Calculated properties

compound & symmetry & system & theory & result \\
\hline
O$_3$RaSi & P2$_1$2$_1$2$_1$ & - & DD-r2SCANH with spin-orbit coupling & computed VBM–CBM gap 7.61 eV \\
BaK$_4$P$_6$Zn$_6$ & P312 & - & HSE06 & computed SOC-corrected band gap 1.61 eV \\
Mg2TiO3 & P63/mmc & temperature: 300 & PBEsol & κ$_{lat}$,c (300 K, BTE, PBEsol) 25.62 W/m·K \\
NaPrSe$_3$Sn (010) & Imm2 & - & r2SCAN+rVV10 & E$_{surf}$ 0.45 J/m2 \\